With PBEsol+DMFT, we obtain for Ni$_{3}$Co$_{3}$Ga$_{2}$ (space group Pmmm, no. 47) (+1.2% biaxial strain in the (001) plane) a largest persistent d-electron local moment in the paramagnet of 0.931 μ_B, a maximum instantaneous local moment of a d shell of 1.605 μ_B and a ratio of the quasiparticle effective mass to the band mass of 2.356.